- (100) 180° DW in polar Pca21-phase Hf₀.₅Zr₀.₅O₂, with the tetragonal pattern kept and the polar layers in register, cations ordered in planes that alternate along c, at -3% biaxial strain across the polar axis: r²SCAN+rVV10 ⟨d(Hf)⟩ in the domain interior 2.118 Å, ⟨d(Zr)⟩ in the domain interior 2.134 Å, average bond length of Hf at the domain wall 2.118 Å, average bond length of Zr at the domain wall 2.122 Å, mean Hf bond length at the transition state for domain-wall motion 2.140 Å, mean Zr bond length at the transition state for domain-wall motion 2.111 Å
- the 180° domain wall on (010) in polar orthorhombic (Pca21) HfO2, with the tetragonal pattern reversed and the polar layers shifted by half a cell, strained across the polar axis by 0% along a and -1.5% along b: r²SCAN+rVV10 ⟨d(Hf)⟩ in the domain interior 2.137 Å, average bond length of Hf at the domain wall 2.138 Å, mean Hf bond length at the transition state for domain-wall motion 2.181 Å